Within transition-state theory on optB88-vdW//r²SCAN+rVV10, the reaction [C6H13S]* + MoCl5 → Cl* + [C6H13S]MoCl4* at a full inhibitor layer of hexanethiol (bound by HexSH → C6H13S* + ½ H2; 5.9 per nm²) on clean Mo(110) (supercell area 1.54 nm², p_gas = 10 Pa) (remark: not checked against measurements; each molecule is taken to wait as the bound ion; from a constrained structure, not a true saddle; the adsorbed precursor is ionized, so this holds only at about one per cell; the top may be a constrained point on the way into the layer; with estimated vibrations) is found to have a Arrhenius activation energy of the reaction from the adsorbed state (400 °C) of 2.77 eV, a log10 of the rate constant of the reaction from the adsorbed state in s⁻¹ (400 °C) of -8.6 and a log10 of the forward rate per site in s⁻¹, ignoring the reverse reaction (400 °C) of -12.4.
H2 adsorbed on a full inhibitor layer of ethanol (bound by EtOH + OH* → C2H5O* + H2O; 4.5 per nm²) on hydroxylated m-ZrO2(-111) with 4.5 bridging OH/nm² (1.33 nm² of surface per supercell) was studied in optB88-vdW//r²SCAN+rVV10 (remark: r2SCAN+rVV10 missed its lab check on layers' densities and losses), where its molecular adsorption energy (negative if bound) equals -0.14 eV.